Simulation summary

When a surface O atom (bonded to H and 2 Al, and to Al of the adsorbate; level with the adsorbate-free surface's top heavy atom; one of 2 alike) beside the adsorbed product of the step O-AlCl2* + H2O → O-AlCl(OH)* + HCl (earlier: AlCl3 monomer binds at O-H and loses Cl as HCl) on hydroxylated alpha-phase Al2O3 (0001) with 15.3 × 10¹⁴ bridging OH groups per cm² (coverage 0.73 per nm²) is calculated with r2SCAN ΔSCF on r2SCAN+rVV10 geometries (remark: its lab check passed, but had no case like this; the product may have lower forms), the O 1s binding energy (referenced to the vacuum level of the adsorbate-free surface, calibrated to one measured line) is 536.58 eV, the XPS chemical shift of O 1s from the substrate component is 2.34 eV, the initial-state O 1s chemical shift referenced to the substrate signal is 1.57 eV and the screening component of the substrate-referenced oxygen 1s binding-energy shift is 0.77 eV.
We ran PBEsol ΔSCF on r2SCAN+rVV10 geometries on an O atom (bonded to C, and to Hf of the surface; accepting an H bond from O) of intact adsorbed acetylacetone (enol) on hydroxylated monoclinic HfO2 (-111) facet with 2.3 terminal OH and 2.3 μ-OH groups per nm² (coverage 0.76 per nm²) (remark: its lab check passed, but had no case like this; at best metastable, as a reacted form is lower; a bond of the surface opens) and found that its O 1s binding energy (referenced to the vacuum level of the adsorbate-free surface, calibrated to one measured line) is 536.28 eV and its XPS chemical shift of O 1s from the substrate component is 0.93 eV.
We ran PBEsol ΔSCF on r2SCAN+rVV10 geometries on a surface O atom (bonded to Mo of the adsorbate; 1.9 Å above the adsorbate-free surface's top heavy atom) beside reacted MoF6 (turned into F6MoO (with O from the slab, on In and Zn)) on amorphous InGaZnO4 with 6.9 OH per nm² (coverage 0.86 per nm²) (remark: its lab check passed, but had no case like this; one small patch, and a learned potential made the glass; the surface is metastable, as it has a lower form; other products may be lower; less sure, as electrons probably drifted into a level that the hole pulls down) and found that its O 1s binding energy (referenced to the vacuum level of the adsorbate-free surface, calibrated to one measured line) is 536.74 eV and its XPS chemical shift of O 1s from the substrate component is 2.10 eV.
We ran PBEsol ΔSCF on r2SCAN+rVV10 geometries on a surface O atom (bonded to Si; accepting an H bond from N, accepting an H bond from O; 0.4 Å below the adsorbate-free surface's top heavy atom) beside reacted HNEtMe (turned into C3H10N (with H from the slab, with no bond to the surface)) on amorphous SiO2 with a surface OH density of 4.1 nm⁻² (coverage 0.69 per nm²) (remark: its lab check passed, but had no case like this; one small patch, and a learned potential made the glass; the surface is metastable, as it has a lower form; other products may be lower) and found that its O 1s binding energy (referenced to the vacuum level of the adsorbate-free surface, calibrated to one measured line) is 536.05 eV and its XPS chemical shift of O 1s from the substrate component is -2.11 eV.